Computed values

* (1 0 1)-oriented tetragonal ordered Ta0.5Nb0.5C surface (space group I41/amd), 4.0 Å thick: r2SCAN surface energy σ 2.4 J m-2
* Sr2Ca6Ir (space group Fm-3m), (111) surface, 6.5 Å film: PBEsol surface energy σ 0.4 J m-2
* Pd3Au2In2Sn (space group R3m), (11-20) surface, 11.1 Å film: r2SCAN (remark: doubtful: it includes the strain energy of another functional's geometry) surface energy σ 0.7 J m-2
* (0 0 1)-oriented orthorhombic AuLa2 surface (space group Pnma), 18.8 Å thick: r²SCAN+SOC (remark: doubtful: it includes the strain energy of another functional's geometry) surface energy σ 0.8 J m-2
* (0 1 0)-oriented monoclinic In2Te surface (space group C2/m), 10.9 Å thick: r2SCAN (remark: doubtful: it includes the strain energy of another functional's geometry) surface energy σ 0.3 J m-2
* (1 1 0)-oriented orthorhombic Nb3SiN surface (space group Cmcm), 12.5 Å thick: MACE-MPA-0 (machine-learned potential) surface energy σ 2.1 J m-2
* (1 1 0)-oriented tetragonal Al4Mn surface (space group I4/m), 4.4 Å thick: PBEsol surface energy σ 1.5 J m-2
* (1 1 0)-oriented orthorhombic Co3MoW2 surface (space group Pmm2), 4.3 Å thick: PBEsol surface energy σ 2.7 J m-2
* (0 0 1)-oriented tetragonal ordered Ba0.5Ca0.5 surface (space group P4/nmm), 9.0 Å thick: HSE06 (remark: doubtful: it includes the strain energy of another functional's geometry) surface energy σ 0.3 J m-2
* AgInBi (space group F-43m), (110) surface, 4.8 Å film: r²SCAN+SOC surface energy σ 0.4 J m-2
* (1 0 0)-oriented tetragonal Rh2TiSi surface (space group I4/mmm), 5.9 Å thick: r²SCAN+SOC (remark: doubtful: it includes the strain energy of another functional's geometry) surface energy σ 2.3 J m-2
* (11-20)-oriented hexagonal ScSe surface (space group P63/mmc), 7.5 Å thick: r2SCAN (remark: doubtful: it includes the strain energy of another functional's geometry) surface energy σ 1.0 J m-2
* (11-20)-oriented rhombohedral Sn2NiBa surface (space group R-3m), 8.7 Å thick: PBEsol surface energy σ 0.8 J m-2
* (0 1 0)-oriented orthorhombic ordered Rb0.5Na2.5As surface (space group Immm), 8.9 Å thick: PBEsol surface energy σ 0.3 J m-2
* BaNiCu2 (space group R-3m), (11-20) surface, 6.2 Å film: BLYP (remark: doubtful: it includes the strain energy of another functional's geometry) surface energy σ 0.8 J m-2
* (0 1 0)-oriented orthorhombic VNbTi2O8 surface (space group Imm2), 9.8 Å thick: HSE06 (remark: doubtful: it includes the strain energy of another functional's geometry) surface energy σ 0.7 J m-2
* TmPtSb (space group F-43m), (110) surface, 4.6 Å film: SevenNet-0 (machine-learned potential) surface energy σ 0.9 J m-2
* (3 1 1)-oriented cubic Ir3Cr surface (space group Pm-3m), 4.6 Å thick: r2SCAN (remark: doubtful) surface energy σ 3.1 J m-2
* (11-20)-oriented rhombohedral Sc2Te3 surface (space group R-3), 7.0 Å thick: r2SCAN surface energy σ 0.5 J m-2
* La3Cu2Zn7 (space group C2/m), (100) surface, 8.8 Å film: LDA (remark: doubtful: it includes the strain energy of another functional's geometry) surface energy σ 1.1 J m-2
* (1 1 0)-oriented cubic RuTaLiSi surface (space group F-43m), 19.1 Å thick: r²SCAN-L (remark: doubtful: it includes the strain energy of another functional's geometry) surface energy σ 2.1 J m-2
* LaYAl2 (space group P4/mmm), (110) surface, 20.6 Å film: PBEsol surface energy σ 1.1 J m-2
* (1 1 0)-oriented orthorhombic CdTe surface (space group Pbca), 9.0 Å thick: r2SCAN surface energy σ 0.3 J m-2
* (0 0 1)-oriented tetragonal Ni4YAs2 surface (space group P42/mnm), 9.3 Å thick: r2SCAN surface energy σ 1.7 J m-2